Calculated properties

a Si dangling bond (backed by two Si and one Ge) near the interface of SiO2 on Si0.5Ge0.5(001) strained to Si, 0.8 Å into the Si0.5Ge0.5 from interface 2, total charge 0, reaction: Si-H + H2O → Si-OH + H2 / RPBE (remark: one path at one site in one model; not checked against measurements) / initial-state energy E_IS referenced to the isolated neutral passivated dangling bond and H2O(g): 0.95 eV / energy of the activated complex (ref. charge-neutral passivated site alone and free H2O): 2.06 eV / product-state energy referenced to the isolated neutral passivated defect and gaseous H2O: 0.75 eV